First-principles data

| Crystal | Space group | System | Method | Remark | Result | experiment |
|---|---|---|---|---|---|---|
| gamma-iron disilicide | - | +1% biaxial strain in the (111) plane | r²SCAN | - | lattice constant a 5.359 Å; density 4.836 g/cm³; mean distance to the nearest neighbour 2.315 Å; shortest distance from Fe to its first shell of neighbours 2.315 Å; longest distance from Fe to its first shell of neighbours 2.322 Å; strain normal to the (111) plane -1.170 % | unstrained FeSi2 (Cmce): density 4.94 g/cm³ (298 K, X-ray density); unstrained FeSi2 (γ, cubic CaF2 type, Fm-3m): a = 5.43 Å (metastable phase) |
| FeCoPtNi | Pmmm | -0.5% biaxial strain in the (001) plane | PET-OMat-S (machine-learned potential) | - | energy relative to the unstrained cell 0.540 meV/atom; mean in-plane stress, positive in tension -1.412 GPa | - |
| rhombohedral P4Te3 | R-3m | - | MS-B86bl | - | energy of formation 0.30 eV/atom | - |
| hexagonal CoKBr3 | P63/mmc | no spin | r2SCAN+rVV10 | doubtful: it includes the strain energy of another functional's geometry | energy relative to the ferromagnetic start 1125 meV per Co atom | - |